Calculated properties

the aqueous cleavage of the Si-O bond of SiF3-OSO2OH (a cluster model of SiO2 in sulfuric acid) by H3PO4 (associative pathway, 3 additional explicit waters, etchant concentration 1 mol/L) was studied in ωB97M-V/SMD//B3LYP-D4 (remark: this method missed its lab check), where its electronic energy of the product complex relative to the isolated reactants equals -121.0 kJ mol⁻¹.
the reaction CH3C(O)NCH* + O* → CH3C(O)NC* + OH* on the Ir(111) surface was studied in RPBE//rev-vdW-DF2, where its E_act vs. separately adsorbed reactants equals 1.16 eV.
wurtzite GaN with 33.3% Sc on the cation sublattice ((0001) film, +3% biaxial strain, one Ga32Sc16N48 SQS) was studied in r²SCAN+rVV10, where its mean Bader net atomic charge on gallium equals 1.63 e, its mean Bader net atomic charge on scandium equals 1.91 e and its mean Bader net atomic charge on nitrogen equals -1.72 e.
The reaction Br* + H* → HBr(g) (recombinative desorption) at the two atoms of one dimer (Si-Br and Si-H) on 2×1-reconstructed Si(001) with all other surface sites terminated by Cl (simulation cell of area 2.36 nm²) was studied in r²SCAN+rVV10 (remark: the saddle may be that of another motion), where its surface-normal dipole of the simulation cell at the TS minus that of the surface before reaction (positive outwards) equals 0.32 e Å, its Hirshfeld (stockholder) charge of the reacting H atom in the transition structure equals 0.11 e and its Hirshfeld (stockholder) charge of the reacting Br atom in the transition structure equals 0.15 e.
The (Vac_Hf + Vac_O) complex in monoclinic HfO2 in P2_1/c (charge -1, spin 1/2, on the O site with 3 Hf at a mean 2.08 Å, about C1 symmetry, nucleus: O with 3 Hf at 2.05 to 2.15 Å, 2.59 Å from the atom with the most spin) was studied in HSE06 (remark: this charge is never the stable one), where its ¹⁷O principal hyperfine coupling constant (smallest in magnitude) equals -4.00 MHz, its intermediate-magnitude principal value of the ¹⁷O hyperfine tensor equals -4.26 MHz, its ¹⁷O A-tensor eigenvalue of largest magnitude equals -26.8 MHz and its core-polarisation term of the isotropic ¹⁷O HFCC equals 6.09 MHz.
The reaction GeH4(g) → GeH3* + H* (dissociative adsorption; GeH3 goes to the Ge atom and H to the Si atom) at neighbouring atoms of two dimers in one row (bare Si and bare Ge) on clean Si(001)-2×1 (2.36 nm² cell) was studied in HSE06-D3(BJ)//r²SCAN+rVV10 (remark: r2SCAN+rVV10 missed its lab check on barriers; a state with two lone dangling bonds may have a lower, spin-polarized form), where its activation barrier relative to the adsorbed state equals 0.62 eV, its TS energy vs. separated reactants equals 0.04 eV, its reverse barrier equals 2.00 eV and its energetic span δE, max(Ej − Ei) with state j after state i equals 0.62 eV.
An O atom (bonded to 4 Zn; 2.78 Å from the defect) at interstitial H (charge +1; as a hydroxyl; nearest metals Zn at 2.4 Å, Zn at 2.4 Å, Zn at 2.4 Å, Zn at 2.5 Å and Zn at 2.5 Å) in amorphous In-Zn oxide (In:Zn = 1:5) was studied in r²SCAN (remark: not checked against measurements; a learned potential made the glass; without the cell's charged background, about 0.2 eV higher per unit of positive charge; with the core hole its sign may differ), where its initial-state chemical shift of the O 1s binding energy from its mean in the defect-free film equals -0.10 eV and its defect-induced initial-state shift in the O 1s binding energy of the same atom equals -0.11 eV.
An O atom (neighbours Ga at 1.83 Å (which has 4 O), Ga at 1.86 Å (5 O), Zn at 1.95 Å (3 O)) in low-density amorphous InGaZnO4 (5.24 g/cm³) (undefected host, quenched structure no. 3, broadening width 1 eV, energies corrected to reproduce the experimental peak in ZnO) was studied in r²SCAN with half a core hole (remark: not checked against measurements; a learned potential made the glass), where its σ_peak (O K-edge absorption, 1st of 2 peaks) equals 1.32 Mb and its σ_peak (O K-edge, 2nd of 2 peaks) equals 1.05 Mb.